[LDA] HfWSe2Te2 in #187 (remark: doubtful: it relaxed to a cell whose proportions differ from the given one's by over 8%): mean density of states in a window of roughly ±0.2 eV centred on E_F = 0.609 states/eV per atom